Crystal; Space group; System; Theory; Remark; Result
substrate-free HfO2 film with a thickness of 8 cation layers, cut parallel to the (101) plane of the polar Pca21 crystal; -; top and bottom surfaces each with 3 adsorbed NH3 per 36 Å² cell, polar direction c; PBEsol on r2SCAN+rVV10 geometries; "not checked against measurements; includes the effect of the field from its faces' net charge; it may have no barrier to the lower form; only metastable"; "surface excess energy per unit area relative to the parent crystal and gaseous NH3 at 0 K, averaged over both sides 0.595 J m⁻²; ΔE vs. bulk m-phase (P21/c) and free NH3 at 0 K 229.0 meV per cation; average adsorption energy E_ads per NH3 molecule, referenced to the clean slab (negative if favourable) -1.041 eV"
InMe3 adsorbed on hydroxylated bixbyite In2O3(111), with 3.4 bridging OH per nm²; -; coverage 0.56 per nm², reacted: split into InC2H6 (on O) and CH3 (on O), 1 In-C bond opened; r2SCAN+rVV10; "not checked against measurements; electrons probably enter the slab's conduction band, so it's sensitive to the cell and method; other products may be lower"; energy of reactive adsorption from the gas phase, negative for exothermic adsorption -1.67 eV
bare α-Al2O3(0001); -; ordered monolayer of the phosphonic acid C6H7O3P (R-PO(OH)2 → RPO3H* + H*, R = phenyl, H* on a surface anion), 3.41 molecules per nm², 2 per cell; rev-vdW-DF2; "this kind of calculation missed its lab check; such changes were mostly too negative; protons moved, so the layer isn't quite the equation's product; includes a rearrangement of the surface"; work function shift ΔΦ on coating (vacuum-level step, excluding band bending) -0.70 eV
surface reaction CH3CH(ads) + O(ads) → CH3C(ads) + OH(ads) on Ir(211); -; -; optB88-vdW//rev-vdW-DF2; the same calculation in rev-vdW-DF2 missed its lab check; barrier height from the separately adsorbed reactants 1.80 eV
a Si dangling bond (backed by two N and one O) near the interface of Si2N2O on Si(001); -; 3.4 Å into the amorphous Si2N2O from interface 2, total charge 0, reaction: Si-F + H2O → Si-OH + HF; r2SCAN; "one path at one site in one model; the end differs between HSE06 and r2SCAN; only H's modes are counted, with one too many at the saddle; not checked against measurements"; "ZPE correction to the forward barrier (H) -0.097 eV; zero-point energy of the transition state minus that of the reactant state, with deuterium -0.068 eV; zero-point shift of the backward barrier, protium -0.057 eV; ZPE(transition state) − ZPE(final state) for deuterium -0.041 eV; zero-point energy contribution to ΔE of reaction, with hydrogen -0.040 eV; difference in zero-point energy between products and reactants, with deuterium -0.028 eV"
GaN in the B4 (wurtzite) structure; -; -1% biaxial strain in the (0001) plane of the film; r2SCAN+rVV10; not checked against measurements; "a lattice parameter 3.145 angstrom; c lattice parameter 5.199 angstrom"
alpha-quartz SiO2; P3221; interstitial Fe, net spin 3 μB at charge -1 and 2 μB at charge -2, in a metastable form at charge -2; DD-r2SCAN; "one vibration describes it poorly; the carrier changes its orbital on the way; a real capture probably passes through an excited state; such barriers missed their lab check, and real ones can be far lower"; classical activation energy for electron capture at charge -1, from the CC diagram 1.04 eV
bare Mo(110); -; inhibitor layer of acetylacetone (enol) (bound by Hacac → C5H7O2* + ½ H2), 1.54 nm² cell; r2SCAN+rVV10; "this method missed its lab check on layers' densities and losses; this form may be reached only by further steps"; "reaction energy per added molecule from 0 to 0.7 per nm² -3.29 eV; reaction energy per added molecule from 0.7 to 1.3 per nm² -3.33 eV; reaction energy per added molecule from 1.3 to 2 per nm² -3.33 eV; reaction energy per added molecule from 2 to 2.6 per nm² -2.66 eV; reaction energy per added molecule from 2.6 to 3.3 per nm² -1.35 eV; reaction energy per added molecule from 3.3 to 3.9 per nm² -0.04 eV"
reaction (Cp)* → cyclo[CCHCHCHCH]* + H* on Si-terminated TiSi(210) (axes b < c < a); -; -; RPBE//rev-vdW-DF2; -; forward activation barrier from the adsorbed reactant 1.73 eV
AlN; P63mc; recoiling N atom, wurtzite structure, bonded to 4 Al, 192-atom cell at 0 K, kicked about 3° off [0001], 69° from pointing at a bonded neighbour, on a line that passes 0.2 Å from the Al atom 3.1 Å ahead; r2SCAN molecular dynamics; not checked against measurements; "displacement threshold T_d for residual damage of any type 70.8 eV; TDE for Frenkel pair production (PKA or any other atom) 70.8 eV"
gaseous 1,4-C6H4F2; -; name: 1,4-difluorobenzene; B2GP-PLYP-D3(BJ)//ωB97X-D3(BJ); -; "vertical IE 9.31 eV; IP_ad 9.03 eV"
Me2NNH2 adsorbed on bare Cu(111); -; coverage 1.14 per nm², intact; r2SCAN+rVV10; -; "adsorption-induced deformation energy of the surface 0.12 eV; deformation energy of the adsorbate 0.21 eV; interaction energy of adsorbate and substrate frozen in their adsorbed geometries -1.49 eV; non-local van der Waals contribution to the adsorption energy -0.43 eV"